First-principles data

| compound | space group | functional | result |
|---|---|---|---|
| Cr12Al2Zn3Se24 | I-4m2, tetragonal | r²SCAN | average volume of zinc atoms by Bader partitioning 14.9 Å3; average volume of aluminum atoms by Bader partitioning 6.8 Å3; average volume of chromium atoms by Bader partitioning 10.7 Å3; average volume of selenium atoms by Bader partitioning 28.6 Å3 |
| AuMnTi2 | P4/mmm, tetragonal | r²SCAN | ρλ product along the least favorable axis 31.9 ×10⁻¹⁶ Ω m² |